DFT results

crystal & system & method & remark & quadrupole coupling C_Q of ⁷¹Ga [MHz] & field-gradient asymmetry η \\
\hline
low-density amorphous structure of InGaZnO$_4$ at 5.24 grams per cubic centimetre & Ga atom (with a share of the trapped electrons; neighbours O at 1.86, 1.87 and 1.92 Å; nearest metal Ga at 2.44 Å; 1.45 Å from the defect) at an O vacancy (charge 0; the missing O was bonded to 2 Ga and 1 Zn; nearest metals Ga at 1.5 Å, Ga at 1.6 Å, Zn at 1.9 Å, Zn at 3.1 Å and Ga at 3.7 Å) & r²SCAN & such values missed their lab check; a learned potential made the glass & 18.0 & 0.67 \\